Computed values

Formula, System, Method, Remark, Mean abs(C_Q) of ⁶⁷Zn for 12 sites with Zn as that atom [MHz], "⁶⁷Zn NMR quadrupolar coupling magnitude abs(C_Q), lowest of 12 Zn sites [MHz]", max abs(C_Q) of ⁶⁷Zn over 12 sites where the atom is Zn [MHz], Variability (1 SD) in the magnitude of the ⁶⁷Zn QCC (C_Q) across 12 Zn-occupied sites [MHz], ⁶⁷Zn quadrupole coupling constant magnitude C_Q averaged over the 8 sites where the ⁶⁷Zn bonds to 4 O [MHz]
amorphous InGaZnO4 generated with a cooling rate of 3 K/ps, metal atom (of those within 4 Å) whose 1s level changes most at an O vacancy (charge +2), HSE06 on r²SCAN geometries, such values missed their lab check; a learned potential made the glass; some sites include a lasting rearrangement of the glass, 37.5, 20.3, 55.1, 12.9, 29.9